ferroelectric orthorhombic HfO2, Hf-site Ti, charge -1, spin 1/2, about C1 symmetry, nucleus: O with 2 Hf at 2.02 to 2.10 Å and 1 Ti at 2.10 Å, 2.1 Å from the atom with the most spin | r2SCAN on HSE06 geometries (remark: the electron may be partly the host's own; in a test radical the isotropic part was over 25% off the all-electron value) | isotropic ¹⁷O hyperfine coupling a 1.82 MHz | axial ¹⁷O hyperfine coupling b (A∥ = a + 2b) -1.47 MHz
monoclinic ZrO2, pair made of Zr-site Si and Zr-site Ga, charge 0, spin 1/2, about C1 symmetry, nucleus: O with 1 Si at 1.66 Å and 2 Zr at 2.22 to 2.80 Å, 2.13 Å from the atom with the most spin | DD-PBE0 on HSE06 geometries (remark: a lower, rearranged state exists) | isotropic ¹⁷O hyperfine coupling a -68.7 MHz | axial ¹⁷O hyperfine coupling b (A∥ = a + 2b) -62.9 MHz | quadrupole coupling eQVzz/h of ¹⁷O 5.81 MHz | net spin on the atom (in its Voronoi cell) 0.378 electrons